DFT results

Within HSE06@PBE, a (100) slab of Sn2SSe (space group Pmn2_1, #31) (8.2 Å film) is found to have a calculated minimum vertical band gap of 1.570 eV.
Within HSE06@PBE, the (110) surface of ZnO (space group F-43m) (8.1 Å film) is found to have a calculated minimum vertical band gap of 2.883 eV. When bulk ZnO (zinc blende, F-43m) is measured, the band gap is 3.27 eV.